{"compound": "4H-SiC", "space_group": "P63mc", "system": "Be on Si's site next to Ti on Si's site, 4H polytype, charge -1, spin 1/2, on the hexagonal site of Si and the quasi-cubic site of Si, about C1 symmetry, nucleus: C with 4 Si at 1.88 to 1.90 Å, 2.96 Å from the atom with the most spin", "method": "HSE06", "isotropic ¹³C hyperfine coupling a [MHz]": 12.6, "axial ¹³C hyperfine coupling b (A∥ = a + 2b) [MHz]": 4.55, "net spin on the atom (in its Voronoi cell) [electrons]": 0.041, "net s spin on the atom (in its PAW sphere) [electrons]": 0.003, "net p spin on the atom (in its PAW sphere) [electrons]": 0.024}
{"compound": "C", "space_group": "Fd-3m", "system": "Al on C's site next to B on C's site, charge +1, spin 1/2, about Cs symmetry, nucleus: C with 4 C at 1.53 to 1.54 Å, 2.37 Å from the atom with the most spin, mean of 2 alike", "method": "DD-PBE0 on HSE06 geometries", "remark": "probably depends on the cell's size", "isotropic ¹³C hyperfine coupling a [MHz]": 9.30, "axial ¹³C hyperfine coupling b (A∥ = a + 2b) [MHz]": 4.78, "net spin on the atom (in its Voronoi cell) [electrons]": 0.032}
{"compound": "alpha-Al₂O₃", "space_group": "R-3c, #167", "system": "C_O–Y_Al pair, charge +3, spin 1/2, about C1 symmetry, nucleus: C with 2 O at 1.40 to 1.41 Å, 2 Al at 2.19 to 2.27 Å and 1 Y at 2.31 Å, part of the defect and with the most spin", "method": "r²SCAN on HSE06 geometries", "remark": "in a test radical the isotropic part was over 25% off the all-electron value", "isotropic ¹³C hyperfine coupling a [MHz]": 172, "axial ¹³C hyperfine coupling b (A∥ = a + 2b) [MHz]": 74.4}
{"compound": "monoclinic ZrO2", "space_group": "P21/c", "system": "C on O's site next to Sc on Zr's site, charge 0, spin 1/2, on the O site with 3 Zr at a mean 2.09 Å, about C1 symmetry, nucleus: C with 1 O at 1.41 Å, 3 Zr at 2.22 to 2.81 Å and 1 Sc at 2.30 Å, part of the defect and with the most spin", "method": "r²SCAN on HSE06 geometries", "remark": "this charge is never the stable one; in a test radical the isotropic part was over 25% off the all-electron value", "isotropic ¹³C hyperfine coupling a [MHz]": 130, "axial ¹³C hyperfine coupling b (A∥ = a + 2b) [MHz]": 60.8}